Q: What does r²SCAN give for Nb_{V} in orthorhombic MoHfV2O8 [Cmmm] (1 of 4 replaced)?
A: The electronic density of states near the Fermi level (within about 0.4 eV) is 0.273 states/eV per atom, the spin polarisation of the electronic states near the Fermi level is 99.62 %, the net spin magnetic moment per cell is 8 μB and the maximum local spin moment is 1.665 μB.

Q: What does LDA give for rocksalt ZrAs?
A: The electronic density of states near the Fermi level (within about 0.4 eV) is 0.520 states/eV per atom.

Task: estimate the LAK result for hexagonal SnSi3 [P-6m2] (remark: doubtful).
Answer: electronic density of states near the Fermi level (within about 0.4 eV) 0.061 states/eV per atom

Q: What does GGA-PBE give for Si_{Sb} in monoclinic SbAs4 [C2/m] (1 of 6 replaced)?
A: The electronic density of states near the Fermi level (within about 0.4 eV) is 0.166 states/eV per atom.